Computed values

## CaSn2Bi2(10-11) (space group R-3m, No. 166), 3.9 Å film
PET-OMat-S (machine-learned potential) results
surface energy σ: 0.50 J m-2

## Y5SiSe4(100) (space group I4/m, No. 87), 9.0 Å film
MACE-MPA-0 (machine-learned potential) results
surface energy σ: 0.86 J m-2

## ordered Sr0.2Ca0.8S(100) (space group C2/m, No. 12), 5.8 Å film
DFT (LDA) results
remark: doubtful: it includes the strain energy of another functional's geometry
surface energy σ: 1.37 J m-2

## VRu3(0001) (space group P6_3/mmc, No. 194), 6.3 Å film
HISS results
remark: doubtful: it includes the strain energy of another functional's geometry
surface energy σ: 2.53 J m-2

## Ru3Ir3Co(11-20) (space group R3m, No. 160), 6.7 Å film
DFT-PBEsol results
surface energy σ: 3.28 J m-2

## TaIr5(010) (space group Cmmm, No. 65), 5.8 Å film
r²SCAN+rVV10 results
remark: doubtful: it includes the strain energy of another functional's geometry
surface energy σ: 3.15 J m-2

## PtGaGe(110) (space group F-43m, No. 216), 8.4 Å film
hybrid DFT (HSE06) results
remark: doubtful: it includes the strain energy of another functional's geometry
surface energy σ: 1.12 J m-2

## Ca2AgGaN(001) (space group P2_1/m, No. 11), 7.4 Å film
hybrid DFT (HSE06) results
remark: doubtful: it includes the strain energy of another functional's geometry
surface energy σ: 0.54 J m-2

## BaZn2Al (space group R3m), (11-20) surface, 8.7 Å film
DFT-PBEsol results
surface energy σ: 0.72 J m-2

## ordered MgSe0.5Te0.5(110) (space group I-42d, No. 122), 13.1 Å film
r²SCAN+D4 results
surface energy σ: 0.52 J m-2

## Ce3Rh2(0001) (space group R-3, No. 148), 10.6 Å film
SOGGA results
remark: doubtful: it includes the strain energy of another functional's geometry
surface energy σ: 1.19 J m-2

## Ti2Ag(100) (space group I4/mmm, No. 139), 4.4 Å film
DFT (r2SCAN) results
surface energy σ: 1.98 J m-2

## molybdenum diarsenide(010) (space group C2/m, No. 12), 4.9 Å film
DFT (r2SCAN) results
surface energy σ: 1.50 J m-2

## Hf2PtGe2(010) (space group C2/m, No. 12), 4.0 Å film
SevenNet-0 (machine-learned potential) results
surface energy σ: 1.50 J m-2

## Zr2S(11-20) (space group P-3m1, No. 164), 7.0 Å film
PET-MAD-S 1.6 (machine-learned potential) results
surface energy σ: 1.80 J m-2

## Mg2LaAu4Zn(11-20) (space group R-3m, No. 166), 6.8 Å film
DFT-PBEsol results
surface energy σ: 1.00 J m-2

## VMoRu(100) (space group P4/nmm, No. 129), 12.1 Å film
SOGGA results
remark: doubtful: it includes the strain energy of another functional's geometry
surface energy σ: 3.32 J m-2

## Mg3RhCu2(10-10) (space group P-3m1, No. 164), 11.4 Å film
hybrid DFT (HSE06) results
remark: doubtful: it includes the strain energy of another functional's geometry
surface energy σ: 1.21 J m-2

## LiMgCl2Br(010) (space group P2_1/m, No. 11), 9.4 Å film
PET-OMat-S+D3(BJ) (machine-learned potential) results
surface energy σ: 0.41 J m-2

## BaFeSi3(100) (space group I4mm, No. 107), 10.6 Å film
hybrid DFT (HSE06) results
remark: doubtful: it includes the strain energy of another functional's geometry
surface energy σ: -0.32 J m-2

## MgAuAg3(001) (space group Cmcm, No. 63), 8.1 Å film
DFT-PBEsol results
surface energy σ: 1.18 J m-2

## CaIn2Ge2 (space group P-3m1), (11-20) surface, 4.4 Å film
hybrid DFT (HSE06) results
remark: doubtful: it includes the strain energy of another functional's geometry
surface energy σ: 0.67 J m-2

## Ti3SiC(001) (space group Pnma, No. 62), 5.9 Å film
DFT-PBEsol results
surface energy σ: 2.54 J m-2

## ordered Ba0.75Sr0.25(100) (space group C2/m, No. 12), 6.1 Å film
DFT-PBEsol results
surface energy σ: 0.34 J m-2